NaAg<sub>3</sub>H<sub>4</sub> [Pmmm] | r²SCAN | density 6.627 g/cm³ | lattice constant a 2.987 Å | lattice constant b 4.841 Å | mean distance from the Ag site to its 6 nearest neighbours 2.208 Å
HfZr<sub>2</sub>TaSi<sub>4</sub> [Pmm2] | PBEsol | density 7.994 g/cm³ | mean distance to the nearest neighbour 2.666 Å | lattice constant a 3.785 Å | lattice constant b 7.521 Å | lattice constant c 4.774 Å | mean distance from the Ta site to its 12 nearest neighbours 2.910 Å
ZrNbCSi [R3m] | PBE | density 6.136 g/cm³ | mean distance to the nearest neighbour 2.362 Å | lattice constant a 3.248 Å | lattice constant c 19.93 Å | mean distance from the Zr site to its 3 nearest neighbours 2.287 Å
Ga<sub>2</sub>GeSiO<sub>7</sub> [Cm] | PBEsol | density 4.895 g/cm³ | mean distance to the nearest neighbour 1.733 Å | lattice constant a 6.162 Å | lattice constant b 8.246 Å | lattice constant c 4.842 Å | β of the conventional cell 103.8 °
Sr<sub>6</sub>CN<sub>2</sub>Te [P4/mmm] | PBEsol | density 4.546 g/cm³ | mean distance to the nearest neighbour 2.705 Å | lattice constant a 5.010 Å | lattice constant c 10.09 Å | mean distance from the Te site to its 12 nearest neighbours 3.704 Å
Fe<sub>5</sub>ZnO<sub>8</sub> [F-43m], +1.2% [110] uniaxial strain | PBE | density 5.159 g/cm³ | mean distance to the nearest neighbour 1.964 Å | shortest distance from Zn to its first shell of neighbours 1.969 Å | longest distance from Zn to its first shell of neighbours 1.972 Å | mean transverse strain -0.405 %
Ga4N3P [P-6m2] | r2SCAN+D3(BJ) | density 4.137 g/cm³ | mean distance to the nearest neighbour 1.964 Å | lattice constant a 3.402 Å | lattice constant c 14.09 Å | mean distance from the Ga site to its 3 nearest neighbours 1.964 Å
CsRbPb<sub>2</sub>Br<sub>6</sub> [P4/mmm] | PBEsol | density 4.590 g/cm³ | mean distance to the nearest neighbour 3.169 Å | lattice constant a 5.856 Å | lattice constant c 11.73 Å | mean distance from the Br site to its 2 nearest neighbours 2.930 Å
TaPtTe4 [P2/m] | PBE+D3(BJ) | density 9.439 g/cm³ | mean distance to the nearest neighbour 2.736 Å | lattice constant a 5.818 Å | lattice constant b 3.848 Å | lattice constant c 6.967 Å | β of the conventional cell 91.07 °
C15 MgZn<sub>2</sub> [Fd-3m], initial space group R32 | r²SCAN | density 5.359 g/cm³ | mean distance to the nearest neighbour 2.718 Å | lattice constant a 7.271 Å | shortest distance from Zn to another atom 2.571 Å; vs experiment: MgZn2 (η', distorted Ni2In (B8_2) type, P21/m): density = 4.34 g/cm³ (density from lattice constants, precipitate in Al-Zn-Mg alloy, electron diffraction)
ordered GaSe<sub>0.5</sub>S<sub>0.5</sub> [P-6m2] | PBE+D3(BJ) | density 4.551 g/cm³ | mean distance to the nearest neighbour 2.406 Å | lattice constant a 3.681 Å | lattice constant c 15.57 Å | mean distance from the Ga site to its 4 nearest neighbours 2.418 Å
antiperovskite Cr<sub>3</sub>GaN, -1.2% isotropic strain within the (001) plane | PBE | density 7.262 g/cm³ | mean distance to the nearest neighbour 2.051 Å | shortest distance from Ga to its first shell of neighbours 2.670 Å | longest distance from Ga to its first shell of neighbours 2.694 Å | strain normal to the (001) plane 0.594 %
beta-tin silicon [I4<sub>1</sub>/amd] | PBEsol | density 3.102 g/cm³ | mean distance to the nearest neighbour 2.489 Å | lattice constant a 4.804 Å | lattice constant c 2.605 Å | mean distance from the Si site to its 6 nearest neighbours 2.528 Å; vs experiment: Si (Fd-3m): density = 2.33 g/cm³ (bulk)
InAlPCl [R3m] | PBE+D3(BJ) | density 3.797 g/cm³ | mean distance to the nearest neighbour 2.573 Å | lattice constant a 3.627 Å | lattice constant c 23.98 Å | mean distance from the In site to its 3 nearest neighbours 2.904 Å
V<sub>2</sub>Mo<sub>2</sub>S<sub>5</sub>Se<sub>3</sub> [P3m1] | PBE+D3(BJ) | density 5.353 g/cm³ | mean distance to the nearest neighbour 2.413 Å | lattice constant a 3.191 Å | lattice constant c 24.32 Å | mean distance from the V site to its 6 nearest neighbours 2.431 Å
Ca2SbPSe6 [Fm-3m] | PBE | density 4.388 g/cm³ | mean distance to the nearest neighbour 2.696 Å | lattice constant a 10.23 Å | mean distance from the Se site to its first shell of neighbours 2.435 Å
MgCdZn2O4 [Cm] | PBEsol | density 5.343 g/cm³ | mean distance to the nearest neighbour 1.996 Å | lattice constant a 12.10 Å | lattice constant b 3.332 Å | lattice constant c 5.764 Å | β of the conventional cell 117.6 °
HfWO<sub>5</sub> [Pm] | PBEsol | density 7.711 g/cm³ | mean distance to the nearest neighbour 1.895 Å | lattice constant a 3.875 Å | lattice constant b 3.795 Å | lattice constant c 6.558 Å | β of the conventional cell 98.98 °
MgHfO<sub>3</sub> (magnesium hafnate) [R32] | PBEsol | density 7.339 g/cm³ | mean distance to the nearest neighbour 2.044 Å | lattice constant a 5.257 Å | lattice constant c 14.22 Å | mean distance from the Hf site to its 6 nearest neighbours 2.083 Å
Nb<sub>2</sub>O<sub>5</sub> (niobium pentoxide) [Pbam] | PBE | density 3.550 g/cm³ | mean distance to the nearest neighbour 1.855 Å | lattice constant a 5.728 Å | lattice constant b 12.11 Å | lattice constant c 3.585 Å | mean distance from the Nb site to its 5 nearest neighbours 1.938 Å; vs experiment: Nb2O5 (phase not stated): density = 4.47 g/cm³ (given as specific gravity)
AlHf2NbO8 [Cmm2] | PBEsol | density 7.391 g/cm³ | mean distance to the nearest neighbour 1.966 Å | lattice constant a 6.588 Å | lattice constant b 6.682 Å | lattice constant c 6.174 Å | mean distance from the Al site to its 6 nearest neighbours 1.950 Å
Cu<sub>2</sub>MnSnO<sub>4</sub> [I-42m] | PBE | density 5.601 g/cm³ | mean distance to the nearest neighbour 2.052 Å | lattice constant a 4.854 Å | lattice constant c 9.180 Å | mean distance from the O site to its 4 nearest neighbours 2.065 Å
SrSnS3 [R3m] | rev-vdW-DF2 | density 4.166 g/cm³ | mean distance to the nearest neighbour 2.762 Å | lattice constant a 4.055 Å | lattice constant c 25.41 Å | mean distance from the Sn site to its 6 nearest neighbours 2.758 Å
Mo<sub>2</sub>CoNi<sub>2</sub> [I4mm] | PBEsol | density 9.915 g/cm³ | mean distance to the nearest neighbour 2.497 Å | lattice constant a 2.590 Å | mean distance from the Mo site to its 12 nearest neighbours 2.705 Å